Calculated properties

Calculations on Cu<sub>2</sub>ZnGeTe<sub>2</sub>S<sub>2</sub> in Fmm2, orthorhombic with r2SCAN yield an average distance between S and its 4 nearest neighbours of 2.338 angstrom. Calculations on Cu<sub>2</sub>ZrS<sub>3</sub> in C2/m, monoclinic with HSE06 yield an average distance between S and its 4 nearest neighbours of 2.451 angstrom. With HSE06, we obtain for Mg<sub>2</sub>Hg<sub>4</sub>Se<sub>5</sub>S in Cm, monoclinic an average distance between S and its 4 nearest neighbours of 2.522 angstrom and an average distance between Se and its 4 nearest neighbours of 2.644 angstrom. With r2SCAN, we obtain for AgHg<sub>2</sub>InSe<sub>2</sub>S<sub>2</sub> in Cm, monoclinic an average distance between S and its 4 nearest neighbours of 2.604 angstrom and an average distance between Se and its 4 nearest neighbours of 2.613 angstrom. With r2SCAN, we obtain for Zn3CdO2S2 in C2 an average distance between S and its 4 nearest neighbours of 2.378 angstrom.